BSeF (space group P3m1, #156) by r²SCAN+rVV10 => electron effective mass 0.38 mₑ